Relaxed structures from a DFT study of these cases:
- tris(methylcyclopentadienyl)yttrium adsorbed on a full inhibitor layer of aniline (bound by aniline + OH* → C6H6N* + H2O; 4.2 per nm²) on amorphous HfO2 with 6.7 OH per nm²
- the reaction O-H* + Y(MeCp)3 → O-Y(MeCp)2* + MeCpH (Y(MeCp)3 = tris(methylcyclopentadienyl)yttrium) at a full inhibitor layer of aniline (bound by aniline + OH* → C6H6N* + H2O; 4.2 per nm²) on amorphous HfO2 with 6.7 OH per nm²
- the reaction [C6H5N]H* + Y(MeCp)3 → [C6H5N]Y(MeCp)2* + MeCpH (Y(MeCp)3 = tris(methylcyclopentadienyl)yttrium) at a full inhibitor layer of aniline (bound by aniline + OH* → C6H6N* + H2O; 4.2 per nm²) on amorphous HfO2 with 6.7 OH per nm²
- tris(methylcyclopentadienyl)yttrium adsorbed on a full inhibitor layer of aniline (bound by aniline + OH* → C6H6N* + H2O; 4.2 per nm²), less one molecule per cell, on amorphous HfO2 with 6.7 OH per nm²
- the reaction [C6H5N]H* + Y(MeCp)3 → [C6H5N]Y(MeCp)2* + MeCpH (Y(MeCp)3 = tris(methylcyclopentadienyl)yttrium) at a full inhibitor layer of aniline (bound by aniline + OH* → C6H6N* + H2O; 4.2 per nm²), less one molecule per cell, on amorphous HfO2 with 6.7 OH per nm²
- the reaction O-H* + Y(MeCp)3 → O-Y(MeCp)2* + MeCpH (Y(MeCp)3 = tris(methylcyclopentadienyl)yttrium) at a full inhibitor layer of aniline (bound by aniline + OH* → C6H6N* + H2O; 4.2 per nm²), less one molecule per cell, on amorphous HfO2 with 6.7 OH per nm²

They can include metastable forms and reference structures, such as a clean host or a free molecule. Learned potentials proposed many of the starting structures, and made any amorphous part.

A slab (C42H55Hf28N4O59Y), relaxed in r2SCAN+rVV10 with the first 49 atoms held:
189
Lattice="11.0452 0 0 -0.3012 10.8186 0 0 0 35" pbc="T T F"
H 3.936 6.808 6
O 4.147 7.473 6.655
H 0.503 1.544 7.021
H 2.618 3.776 7.005
O 1.034 0.885 7.479
O 1.971 3.436 7.627
H 6.892 8.544 7.691
O 1.544 9.102 7.869
O 9.528 8.735 8.066
Hf 3.057 7.979 8.209
H 4.377 10.627 8.22
O 2.018 6.307 8.3
O 4.565 9.685 8.311
O 6.901 8.257 8.61
Hf -0.088 9.996 8.559
O 10.165 4.413 8.75
Hf 2.333 1.742 8.914
O 4.261 1.958 8.916
Hf 1.026 4.792 8.981
H 6.879 6.044 8.958
O 9.872 0.572 9.287
O 6.962 5.309 9.578
O 7.571 2.533 9.751
Hf 8.725 8.243 9.782
O 1.72 0.124 9.932
Hf 5.617 9.168 10.042
O 1.548 3.061 10.13
Hf 8.717 4.309 10.109
O 3.958 7.954 10.117
Hf 5.618 2.347 10.356
O 9.403 6.454 10.389
O 10.53 9.066 10.431
O 5.564 0.263 10.567
Hf 8.797 1.012 10.78
O 7.66 9.826 10.836
O 0.983 5.385 10.872
O 5.046 4.194 10.951
O 6.887 7.56 10.973
O 9.74 2.813 11.216
Hf 6.206 5.764 11.69
O 1.466 8.172 11.661
Hf 0.733 10.249 11.7
Hf -0.152 6.857 11.828
Hf 0.517 3.438 11.92
O 7.726 4.499 11.956
O 4.279 2.079 12.061
O 6.846 1.814 12.203
Hf 3.387 7.977 12.179
O 5.192 9.052 12.168
O 9.965 0.186 12.265
O 0.998 1.493 12.351
O 4.177 6.125 12.354
Hf 5.158 0.297 12.646
O 10.284 5.036 12.593
O 2.789 10.194 12.554
Hf 4.043 3.952 12.818
O 9.398 8.109 12.804
Hf 7.374 8.688 12.761
O 2.069 4.023 13.148
O 6.749 6.886 13.479
O 6.703 10.459 13.509
Hf 7.481 3.156 13.567
O 5.808 4.335 13.611
O 0.437 9.91 13.73
O 0.386 6.87 13.905
Hf 10.779 1.07 13.988
O -0.05 3.155 14.213
O 2.987 8.111 14.237
O 8.854 1.757 14.298
O 4.462 0.039 14.562
Hf 10.245 5.149 14.578
O 3.871 2.813 14.798
O 8.293 4.706 14.822
Hf 10.142 8.617 14.755
Hf 2.234 10.09 14.77
O 6.493 1.907 14.948
O 7.921 8.746 14.895
H 5.715 4.954 14.98
O 1.585 1.224 15.071
Hf 1.873 3.355 15.104
Hf 7.897 0.162 15.17
O 3.183 5.206 15.175
Hf 7.481 6.659 15.39
Hf 1.9 6.827 15.362
O 9.614 10.539 15.381
O 9.495 6.828 15.6
O 0.755 5.041 15.829
Hf 4.85 1.5 15.917
O 5.826 5.392 15.903
O 0.948 8.618 15.867
H 7.601 3.474 16.625
O 6.529 0.164 16.721
N 3.117 10.674 16.852
Hf 4.152 4.907 16.962
O 2.606 3.433 17.127
O 3.097 6.78 17.1
H 3.868 10.019 17.076
H 0.848 0.526 17.195
N 6.935 7.352 17.318
H 6.318 10.427 17.517
H 6.006 7.089 17.63
H 9.497 8.021 17.6
N 5.185 2.934 17.653
C 7.614 3.29 17.689
H 2.169 3.062 17.903
H 9.719 3.636 17.863
H 3.077 7.32 17.899
C 2.804 0.276 18.051
C 1.46 0.672 18.075
C 7.438 8.324 18.152
C 8.813 8.623 18.188
H 4.483 2.655 18.341
C 6.419 2.992 18.351
C 8.805 3.385 18.396
N 4.533 5.435 18.974
C 6.599 9.062 19.018
C 9.309 9.617 19.018
H 10.376 9.807 19.02
H 5.541 8.812 19.057
C 3.546 0.407 19.237
C 0.913 1.257 19.212
H 10.916 1.559 19.197
H 4.582 0.078 19.252
H 5.376 4.933 19.257
H 2.197 6.699 19.393
C 6.455 2.796 19.738
C 8.836 3.19 19.773
C 8.466 10.353 19.846
C 4.268 6.401 19.927
C 7.109 10.052 19.85
C 3.024 7.06 19.996
H 5.531 2.575 20.266
H 9.759 3.294 20.33
C 2.986 0.973 20.376
C 1.671 1.427 20.367
C 7.652 2.894 20.437
H 9.159 0.312 20.488
H 6.436 10.59 20.51
H 0.27 6.286 20.649
H 6.2 6.256 20.862
C 5.24 6.765 20.88
C 2.809 8.098 20.896
H 1.849 8.605 20.899
H 2.422 4.217 20.994
H 1.234 1.887 21.245
H 3.588 1.065 21.274
H 8.786 6.022 21.444
H 7.659 2.748 21.511
C -0.071 5.656 21.459
C 5.009 7.782 21.791
H 8.852 8.311 21.783
C 3.803 8.48 21.788
H -0.011 9.989 21.796
C 9.632 5.505 21.867
C 2.199 4.491 22.03
C 0.736 4.754 22.213
H 2.823 5.356 22.263
H 5.792 8.057 22.49
H 3.638 9.296 22.481
H 10.495 0.397 22.723
H 2.523 3.663 22.663
C 10.756 10.28 22.811
C 9.598 4.573 22.92
C 9.014 8.359 22.85
C 10.922 4.096 23.115
H 8.716 4.236 23.448
H 0.624 10.509 23.364
C 9.934 9.229 23.49
H 7.594 6.852 23.67
H 0.179 3.35 23.837
C 8.346 7.609 23.841
Y 10.836 6.693 23.933
H 3.128 6.806 24.018
H 2.379 9.521 24.467
H 2.065 4.482 24.832
C 2.344 6.682 24.754
C 9.818 9.012 24.881
C 8.855 8.003 25.102
C 1.801 5.461 25.198
C 1.757 7.736 25.509
C 2.197 9.165 25.483
H 10.374 9.533 25.643
H 1.464 9.827 25.946
H 3.135 9.286 26.034
H 8.539 7.625 26.064
C 0.831 5.747 26.182
C 0.825 7.15 26.387
H 0.238 5.022 26.723
H 0.21 7.682 27.099

A slab (C24H34Hf28N4O59), relaxed in r2SCAN+rVV10 with the first 49 atoms held:
149
Lattice="11.0452 0 0 -0.3012 10.8186 0 0 0 30" pbc="T T F"
H 3.936 6.808 6
O 4.147 7.473 6.655
H 0.503 1.544 7.021
H 2.618 3.776 7.005
O 1.034 0.885 7.479
O 1.971 3.436 7.627
H 6.892 8.544 7.691
O 1.544 9.102 7.87
O 9.528 8.735 8.066
Hf 3.057 7.979 8.209
H 4.377 10.627 8.22
O 2.018 6.307 8.3
O 4.565 9.685 8.312
O 6.901 8.257 8.61
Hf -0.088 9.996 8.559
O 10.165 4.413 8.75
Hf 2.333 1.742 8.914
O 4.261 1.958 8.916
Hf 1.026 4.792 8.981
H 6.879 6.044 8.958
O 9.872 0.572 9.287
O 6.962 5.309 9.578
O 7.571 2.533 9.751
Hf 8.725 8.243 9.782
O 1.72 0.124 9.932
Hf 5.617 9.168 10.042
O 1.548 3.061 10.13
Hf 8.717 4.309 10.109
O 3.958 7.954 10.117
Hf 5.618 2.347 10.356
O 9.403 6.454 10.389
O 10.53 9.066 10.431
O 5.564 0.263 10.567
Hf 8.797 1.012 10.78
O 7.66 9.826 10.836
O 0.983 5.385 10.872
O 5.046 4.194 10.951
O 6.887 7.56 10.973
O 9.74 2.813 11.216
Hf 6.206 5.764 11.69
O 1.466 8.172 11.661
Hf 0.733 10.249 11.7
Hf -0.152 6.857 11.828
Hf 0.517 3.438 11.92
O 7.726 4.499 11.956
O 4.279 2.079 12.061
O 6.846 1.814 12.203
Hf 3.387 7.977 12.179
O 5.192 9.052 12.168
O 9.966 0.187 12.262
O 1.001 1.493 12.352
O 4.178 6.126 12.353
Hf 5.155 0.296 12.647
O 10.283 5.037 12.591
O 2.79 10.193 12.555
Hf 4.044 3.952 12.818
O 9.398 8.109 12.802
Hf 7.373 8.69 12.761
O 2.07 4.028 13.143
O 6.75 6.886 13.478
O 6.701 10.459 13.512
Hf 7.481 3.155 13.568
O 5.809 4.337 13.615
O 0.438 9.912 13.729
O 0.386 6.869 13.906
Hf 10.778 1.071 13.987
O -0.049 3.156 14.208
O 2.989 8.111 14.241
O 8.853 1.756 14.299
O 4.462 0.041 14.565
Hf 10.245 5.149 14.576
O 3.872 2.811 14.787
O 8.293 4.706 14.82
Hf 10.142 8.617 14.752
Hf 2.232 10.091 14.773
O 7.92 8.745 14.896
O 6.497 1.909 14.956
H 5.718 4.951 14.985
O 1.58 1.225 15.077
Hf 1.876 3.356 15.1
Hf 7.896 0.16 15.175
O 3.185 5.208 15.175
Hf 7.481 6.659 15.388
Hf 1.899 6.827 15.365
O 9.613 10.539 15.375
O 9.496 6.829 15.601
O 0.754 5.036 15.829
Hf 4.849 1.505 15.92
O 5.828 5.392 15.908
O 0.948 8.622 15.863
H 7.619 3.476 16.624
O 6.526 0.165 16.725
N 3.121 10.678 16.852
Hf 4.152 4.906 16.965
H 3.867 10.006 17.049
O 2.621 3.42 17.116
O 3.05 6.756 17.126
H 0.912 0.701 17.25
N 6.934 7.35 17.315
H 9.449 8.219 17.499
H 6.291 10.411 17.51
N 5.207 2.926 17.659
C 7.625 3.349 17.696
H 6.032 7.032 17.653
H 2.215 3.006 17.888
H 9.708 3.808 17.873
H 2.951 7.226 17.965
C 2.842 0.251 18.077
C 1.53 0.743 18.137
C 7.399 8.35 18.137
C 8.743 8.765 18.114
H 4.51 2.654 18.355
C 6.435 3.038 18.36
C 8.801 3.542 18.409
C 9.194 9.787 18.933
H 10.24 10.061 18.891
N 4.478 5.413 18.979
C 6.543 9.007 19.05
H 5.513 8.67 19.129
H 4.306 10.675 19.243
C 3.596 0.251 19.262
C 1.03 1.283 19.318
H 0.012 1.661 19.332
H 5.365 5.018 19.293
H 1.928 6.143 19.345
C 6.467 2.9 19.755
C 8.822 3.425 19.795
C 8.334 10.439 19.813
C 7.008 10.025 19.875
C 3.995 6.272 19.957
C 2.634 6.629 20.012
H 5.55 2.656 20.283
H 9.737 3.598 20.349
H 8.992 0.425 20.443
C 3.082 0.77 20.442
C 1.801 1.313 20.476
C 7.648 3.095 20.461
H 6.323 10.501 20.569
H 5.9 6.55 20.916
C 4.848 6.82 20.932
C 2.171 7.544 20.951
H 1.119 7.808 20.958
H 3.691 0.752 21.339
H 1.404 1.733 21.392
H 7.645 2.995 21.54
C 4.373 7.713 21.878
C 3.035 8.1 21.885
H 5.06 8.122 22.611
H 2.67 8.809 22.617

A slab (C42H55Hf28N4O59Y), relaxed in r2SCAN+rVV10 with the first 49 atoms held:
189
Lattice="11.0452 0 0 -0.3012 10.8186 0 0 0 35" pbc="T T F"
H 3.936 6.808 6
O 4.147 7.473 6.655
H 0.503 1.544 7.021
H 2.618 3.776 7.005
O 1.034 0.885 7.479
O 1.971 3.436 7.627
H 6.892 8.544 7.691
O 1.544 9.102 7.869
O 9.528 8.735 8.066
Hf 3.057 7.979 8.209
H 4.377 10.627 8.22
O 2.018 6.307 8.3
O 4.565 9.685 8.311
O 6.901 8.257 8.61
Hf -0.088 9.996 8.559
O 10.165 4.413 8.75
Hf 2.333 1.742 8.914
O 4.261 1.958 8.916
Hf 1.026 4.792 8.981
H 6.879 6.044 8.958
O 9.872 0.572 9.287
O 6.962 5.309 9.578
O 7.571 2.533 9.751
Hf 8.725 8.243 9.782
O 1.72 0.124 9.932
Hf 5.617 9.168 10.042
O 1.548 3.061 10.13
Hf 8.717 4.309 10.109
O 3.958 7.954 10.117
Hf 5.618 2.347 10.356
O 9.403 6.454 10.389
O 10.53 9.066 10.431
O 5.564 0.263 10.567
Hf 8.797 1.012 10.78
O 7.66 9.826 10.836
O 0.983 5.385 10.872
O 5.046 4.194 10.951
O 6.887 7.56 10.973
O 9.74 2.813 11.216
Hf 6.206 5.764 11.69
O 1.466 8.172 11.661
Hf 0.733 10.249 11.7
Hf -0.152 6.857 11.828
Hf 0.517 3.438 11.92
O 7.726 4.499 11.956
O 4.279 2.079 12.061
O 6.846 1.814 12.203
Hf 3.387 7.977 12.179
O 5.192 9.052 12.168
O 9.954 0.18 12.259
O 0.993 1.502 12.366
O 4.146 6.129 12.365
O 10.299 5.043 12.617
O 2.784 10.174 12.561
Hf 5.165 0.314 12.658
Hf 4.033 3.951 12.761
O 9.388 8.096 12.762
Hf 7.364 8.714 12.763
O 2.059 4.098 13.195
O 5.791 4.387 13.542
O 6.725 6.901 13.475
O 6.648 10.471 13.544
Hf 7.427 3.169 13.607
O 0.409 9.904 13.726
O 0.364 6.909 13.944
Hf 10.704 1.042 13.985
O -0.084 3.129 14.228
O 8.789 1.719 14.304
O 3.021 8.101 14.273
O 4.372 0.242 14.542
Hf 10.313 5.161 14.587
O 3.848 3.052 14.706
Hf 10.091 8.586 14.719
Hf 2.243 10.107 14.728
O 8.354 4.66 14.806
O 7.967 8.785 14.805
O 1.543 1.186 15.048
O 6.405 2.008 14.997
Hf 1.864 3.202 15.077
Hf 7.838 0.155 15.214
H 5.642 4.734 15.298
Hf 7.377 6.556 15.344
O 9.59 10.538 15.411
Hf 1.94 6.954 15.53
O 9.434 6.807 15.621
O 1.026 5.022 15.679
O 0.978 8.654 15.878
Hf 4.715 1.673 15.981
O 5.897 5.247 16.091
O 6.357 0.144 16.648
H 7.685 3.098 16.762
O 3.296 6.295 16.792
N 3.059 10.72 16.81
H 0.681 0.069 16.875
H 5.491 7.605 16.855
N 6.505 7.689 16.898
O 2.89 3.005 16.967
H 3.867 10.131 17.021
H -0.113 6.974 17.413
H 6.103 10.446 17.473
H 2.424 2.594 17.709
C 1.144 0.011 17.845
H 9.855 2.46 17.763
C 7.727 2.692 17.765
N 5.277 2.721 17.885
Hf 4.369 4.926 17.888
H 8.933 7.61 17.943
H -0.05 4.111 17.965
C 2.237 10.761 17.964
H 1.632 4.565 18.095
C 6.889 8.258 18.078
H 1.469 7.231 18.198
C 8.944 2.361 18.346
H 6.89 5.331 18.286
C 0.398 7.054 18.375
C 6.541 2.487 18.48
C 8.213 8.153 18.543
H 4.581 2.397 18.563
H 4.92 8.945 18.617
C 0.711 4.497 18.66
H 10 10.699 18.813
N 6.087 5.53 18.877
H 0.021 7.947 18.869
C 5.967 8.928 18.913
C 0.027 10.722 18.957
C 0.255 5.821 19.172
C 2.776 10.697 19.256
H 3.856 10.687 19.383
O 3.484 4.925 19.564
C 9.012 1.902 19.659
C 6.619 1.995 19.779
H 8.316 4.487 19.822
C 8.57 8.637 19.79
H 1.043 2.585 19.863
C 0.752 3.628 19.864
H 9.964 1.688 20.117
H 9.583 8.49 20.147
C 6.356 9.456 20.136
C 6.491 5.559 20.189
C 0.569 10.611 20.231
H 5.711 1.825 20.34
C 7.841 1.73 20.372
C 1.95 10.625 20.372
C -0.101 5.677 20.462
H 3.82 2.112 20.622
C 7.705 4.967 20.578
C 7.655 9.302 20.598
H 5.633 9.984 20.744
C 0.232 4.323 20.902
H 4.89 6.806 20.887
H 10.525 6.449 21.087
H -0.071 10.52 21.102
C 5.737 6.198 21.194
H 3.857 8.902 21.278
H 7.87 1.381 21.398
H 1.361 7.819 21.395
H 2.389 10.587 21.358
C 3.725 2.455 21.639
H 7.946 9.678 21.57
Y 3.082 4.989 21.749
H 0.054 3.927 21.894
C 8.118 4.965 21.896
H 1.579 2.037 22.039
H 5.756 3.232 22.172
H 9.036 4.456 22.159
C 1.797 7.321 22.25
C 3.959 8.719 22.346
C 2.522 2.444 22.372
C 4.723 3.058 22.445
C 6.197 6.234 22.509
H 5.012 8.539 22.555
C 3.073 7.599 22.78
C 7.374 5.603 22.88
H 3.686 9.644 22.868
H 0.162 5.99 23.015
C 1.172 6.358 23.092
H 5.636 6.775 23.253
C 2.776 3.021 23.632
C 4.136 3.398 23.692
H 7.715 5.628 23.908
C 3.246 6.778 23.925
C 2.066 6.044 24.128
H 2.062 3.12 24.435
H 4.102 6.776 24.583
H 5.654 4.575 24.662
C 4.84 3.896 24.912
H 1.88 5.356 24.937
H 5.274 3.06 25.469
H 4.153 4.412 25.584

A slab (C36H47Hf28N4O59Y), relaxed in r2SCAN+rVV10 with the first 49 atoms held:
175
Lattice="11.0452 0 0 -0.3012 10.8186 0 0 0 35" pbc="T T F"
H 3.936 6.808 6
O 4.147 7.473 6.655
H 0.503 1.544 7.021
H 2.618 3.776 7.005
O 1.034 0.885 7.479
O 1.971 3.436 7.627
H 6.892 8.544 7.691
O 1.544 9.102 7.869
O 9.528 8.735 8.066
Hf 3.057 7.979 8.209
H 4.377 10.627 8.22
O 2.018 6.307 8.3
O 4.565 9.685 8.311
O 6.901 8.257 8.61
Hf -0.088 9.996 8.559
O 10.165 4.413 8.75
Hf 2.333 1.742 8.914
O 4.261 1.958 8.916
Hf 1.026 4.792 8.981
H 6.879 6.044 8.958
O 9.872 0.572 9.287
O 6.962 5.309 9.578
O 7.571 2.533 9.751
Hf 8.725 8.243 9.782
O 1.72 0.124 9.932
Hf 5.617 9.168 10.042
O 1.548 3.061 10.13
Hf 8.717 4.309 10.109
O 3.958 7.954 10.117
Hf 5.618 2.347 10.356
O 9.403 6.454 10.389
O 10.53 9.066 10.431
O 5.564 0.263 10.567
Hf 8.797 1.012 10.78
O 7.66 9.826 10.836
O 0.983 5.385 10.872
O 5.046 4.194 10.951
O 6.887 7.56 10.973
O 9.74 2.813 11.216
Hf 6.206 5.764 11.69
O 1.466 8.172 11.661
Hf 0.733 10.249 11.7
Hf -0.152 6.857 11.828
Hf 0.517 3.438 11.92
O 7.726 4.499 11.956
O 4.279 2.079 12.061
O 6.846 1.814 12.203
Hf 3.387 7.977 12.179
O 5.192 9.052 12.168
O 9.974 0.181 12.244
O 1.013 1.503 12.374
O 4.143 6.13 12.371
O 10.293 5.04 12.607
O 2.786 10.186 12.566
Hf 5.163 0.31 12.657
Hf 4.036 3.949 12.762
O 9.386 8.107 12.777
Hf 7.355 8.692 12.776
O 2.063 4.107 13.195
O 5.792 4.383 13.549
O 6.731 6.888 13.473
Hf 7.431 3.169 13.602
O 6.65 10.46 13.552
O 0.418 9.894 13.731
O 0.38 6.893 13.917
Hf 10.707 1.036 13.975
O -0.081 3.115 14.197
O 8.793 1.715 14.291
O 2.99 8.134 14.265
O 4.377 0.254 14.545
Hf 10.316 5.139 14.579
O 3.856 3.045 14.707
Hf 10.079 8.593 14.735
Hf 2.238 10.13 14.745
O 8.357 4.642 14.82
O 7.932 8.748 14.848
O 6.427 2.006 15.005
O 1.526 1.173 15.086
Hf 1.86 3.191 15.06
Hf 7.85 0.15 15.213
H 5.605 4.849 15.25
Hf 7.429 6.532 15.37
O 9.584 10.534 15.373
Hf 1.876 6.977 15.468
O 9.483 6.783 15.575
O 1.004 4.989 15.694
O 0.937 8.655 15.915
Hf 4.754 1.672 15.994
O 5.847 5.313 16.082
O 6.421 0.188 16.696
O 3.236 6.334 16.702
H 7.676 3.256 16.756
N 3.157 10.688 16.817
O 2.898 3.018 16.923
H 3.962 10.065 16.915
N 6.973 7.461 17.178
H 0.976 0.677 17.424
H 9.533 8.256 17.395
H 6.078 7.138 17.536
H 6.216 10.493 17.519
H 2.43 2.777 17.739
Hf 4.158 4.874 17.687
C 7.726 3.097 17.825
N 5.301 2.774 17.879
H 9.841 3.432 17.934
H 0.423 5.913 17.881
C 7.477 8.414 18.022
C 8.828 8.796 18.016
C 2.935 0.111 18.103
C 1.634 0.597 18.283
C 6.549 2.827 18.534
C 8.937 3.207 18.496
H 1.849 8.132 18.468
H 4.625 2.445 18.576
C 0.34 6.523 18.772
H 6.499 5.423 18.912
C 9.309 9.737 18.911
H 10.365 9.96 18.893
N 5.541 5.746 19.024
H 5.606 8.725 19.026
C 6.641 9.043 18.973
O 2.93 4.674 19.118
C 1.114 7.652 19.099
H 4.462 10.426 19.119
C 3.446 10.781 19.239
C 1.178 0.934 19.554
H 3.581 7.4 19.622
H 0.163 1.299 19.665
C 8.476 10.339 19.848
C 6.626 2.672 19.924
C 9.004 3.056 19.877
H 9.773 5.482 19.912
C 10.523 6.258 19.866
C 7.133 9.977 19.874
C 5.375 6.366 20.226
H 9.948 3.165 20.395
C 0.726 8.086 20.394
H 9.166 0.247 20.549
C 3.278 0.284 20.503
H 5.713 2.491 20.485
C 4.238 7.178 20.464
C 7.838 2.789 20.586
H 6.462 10.418 20.605
C 1.988 0.773 20.672
Y 1.946 5.707 20.694
C 10.739 7.243 20.86
H 1.09 8.972 20.896
H 7.239 5.717 21.081
C 6.344 6.308 21.25
H 3.931 0.156 21.361
H 1.625 1.018 21.661
H 7.871 2.677 21.664
H 3.319 2.967 21.707
C 4.091 7.886 21.656
H 0.629 2.943 21.776
H 3.229 8.533 21.78
H 9.165 8.241 21.892
C 9.903 7.454 22.079
C 1.274 3.688 22.216
C 2.688 3.686 22.207
H 9.351 6.549 22.339
C 6.184 7.018 22.425
C 5.054 7.806 22.652
C 0.844 4.822 22.948
C 3.123 4.829 22.909
H 10.494 7.752 22.948
H 4.151 5.125 23.069
H 10.864 5.085 23.161
H 6.959 6.965 23.182
C 1.983 5.536 23.38
H 4.942 8.359 23.575
H 1.711 7.673 23.679
C 1.99 6.77 24.231
H 2.982 6.941 24.649
H 1.286 6.674 25.06

A slab (C24H34Hf28N4O59), relaxed in r2SCAN+rVV10 with the first 49 atoms held:
149
Lattice="11.0452 0 0 -0.3012 10.8186 0 0 0 30" pbc="T T F"
H 3.936 6.808 6
O 4.147 7.473 6.655
H 0.503 1.544 7.021
H 2.618 3.776 7.005
O 1.034 0.885 7.479
O 1.971 3.436 7.627
H 6.892 8.544 7.691
O 1.544 9.102 7.87
O 9.528 8.735 8.066
Hf 3.057 7.979 8.209
H 4.377 10.627 8.22
O 2.018 6.307 8.3
O 4.565 9.685 8.312
O 6.901 8.257 8.61
Hf -0.088 9.996 8.559
O 10.165 4.413 8.75
Hf 2.333 1.742 8.914
O 4.261 1.958 8.916
Hf 1.026 4.792 8.981
H 6.879 6.044 8.958
O 9.872 0.572 9.287
O 6.962 5.309 9.578
O 7.571 2.533 9.751
Hf 8.725 8.243 9.782
O 1.72 0.124 9.932
Hf 5.617 9.168 10.042
O 1.548 3.061 10.13
Hf 8.717 4.309 10.109
O 3.958 7.954 10.117
Hf 5.618 2.347 10.356
O 9.403 6.454 10.389
O 10.53 9.066 10.431
O 5.564 0.263 10.567
Hf 8.797 1.012 10.78
O 7.66 9.826 10.836
O 0.983 5.385 10.872
O 5.046 4.194 10.951
O 6.887 7.56 10.973
O 9.74 2.813 11.216
Hf 6.206 5.764 11.69
O 1.466 8.172 11.661
Hf 0.733 10.249 11.7
Hf -0.152 6.857 11.828
Hf 0.517 3.438 11.92
O 7.726 4.499 11.956
O 4.279 2.079 12.061
O 6.846 1.814 12.203
Hf 3.387 7.977 12.179
O 5.192 9.052 12.168
O 9.971 0.181 12.262
O 1.001 1.497 12.362
O 4.176 6.132 12.356
O 10.299 5.04 12.624
O 2.787 10.193 12.556
Hf 5.149 0.303 12.651
Hf 7.386 8.7 12.746
Hf 4.04 3.948 12.805
O 9.414 8.107 12.798
O 2.065 4.038 13.144
O 6.771 6.896 13.468
O 6.698 10.461 13.497
Hf 7.468 3.161 13.592
O 5.804 4.366 13.599
O 0.44 9.915 13.736
O 0.398 6.861 13.928
Hf 10.771 1.07 13.995
O -0.04 3.152 14.229
O 2.998 8.114 14.238
O 8.845 1.753 14.269
O 4.437 0.105 14.56
Hf 10.259 5.138 14.619
O 3.887 2.81 14.685
Hf 10.151 8.621 14.75
O 8.297 4.725 14.81
Hf 2.238 10.113 14.773
H 5.704 5.03 14.908
O 7.946 8.76 14.861
O 6.485 1.905 14.978
O 1.579 1.218 15.091
Hf 1.896 3.343 15.08
Hf 7.869 0.172 15.156
O 3.187 5.175 15.199
Hf 7.488 6.691 15.362
Hf 1.924 6.845 15.367
O 9.604 10.547 15.39
O 9.506 6.844 15.63
O 5.809 5.494 15.829
Hf 4.794 1.573 15.947
O 0.801 5.009 15.872
O 0.959 8.616 15.875
O 6.392 0.024 16.622
N 3.127 10.69 16.841
Hf 4.208 4.908 16.93
O 2.938 3.134 17.01
O 3.237 6.856 17.038
H 3.905 10.046 16.994
N 6.749 7.555 17.18
H 5.758 7.394 17.331
H 0.884 0.468 17.432
H 6.132 10.214 17.359
H 7.663 1.392 17.503
N 5.576 3.117 17.518
H 9.289 8.331 17.497
H 10.044 1.938 17.713
C 7.962 2.414 17.684
H 2.531 2.859 17.843
C 6.966 3.384 17.815
C 9.306 2.722 17.854
H 3.038 7.258 17.894
C 2.914 0.263 18.095
C 7.228 8.409 18.135
C 9.697 4.008 18.202
C 7.374 4.655 18.231
C 8.586 8.795 18.179
C 1.568 0.616 18.261
H 10.744 4.253 18.326
H 5.121 2.813 18.383
C 8.715 4.969 18.416
H 6.643 5.436 18.399
H 1.474 5.646 18.696
H 8.986 5.975 18.719
N 4.068 5.217 19.025
H 4.825 0.151 19.082
C 6.378 8.959 19.124
C 9.046 9.703 19.118
H 10.099 9.96 19.119
C 3.78 0.426 19.191
H 5.34 8.635 19.161
C 1.127 1.15 19.469
C 1.911 6.225 19.505
H 0.085 1.425 19.581
H 4.878 4.91 19.556
C 3.275 6.048 19.81
H 0.084 7.254 19.939
C 6.853 9.868 20.062
C 8.186 10.266 20.06
C 1.127 7.128 20.21
C 3.328 0.948 20.395
C 1.999 1.329 20.539
H 8.853 0.16 20.788
H 6.17 10.262 20.807
C 3.796 6.776 20.895
H 4.021 1.066 21.22
H 4.844 6.656 21.152
C 1.666 7.861 21.261
H 1.642 1.746 21.472
C 3.002 7.665 21.604
H 1.058 8.575 21.801
H 3.435 8.222 22.428
